DFT results

Nb2SSe2Te (space group P3m1), biaxial ε∥ = +0.5%, (0001) plane / DFT (LDA) / electronic density of states near the Fermi level (within about 0.2 eV) 0.967 states/eV per atom